First-principles data

[r2SCAN+rVV10, against HSE06's band edges] Ag2MgSiTe4 (space group I-42m, no. 121), vanadium dopant on a Si site: defect's donor level, below the conduction-band bottom = 1.42 eV, defect's acceptor level, above the valence-band top = 0.71 eV, defect's deepest level, from the nearer band edge = 0.71 eV, peak of the defect's emission = 0.62 eV, defect's classical barrier to capture = 0.93 eV
[a hydrogen-like model (on r2SCAN's band mass)] CdGaON (space group Pca21), V on Ga's site (remark: a hydrogen-like estimate): defect's donor level, below the conduction-band bottom = 0.02 eV, defect's deepest level, from the nearer band edge = 0.07 eV
[r2SCAN, against HSE06's band edges] MgV2O6 (space group C2/m), Mo on V's site: defect's donor level, below the conduction-band bottom = 0.90 eV, defect's deepest level, from the nearer band edge = 0.90 eV, peak of the defect's emission = 2.87 eV, defect's classical barrier to capture = 4.56 eV
[r2SCAN, against HSE06's band edges] ZrO2 (space group Pca21, no. 29), Sc dopant on a Zr site (Sc_Zr): defect's donor level, below the conduction-band bottom = 4.56 eV, defect's acceptor level, above the valence-band top = 0.94 eV, defect's deepest level, from the nearer band edge = 0.94 eV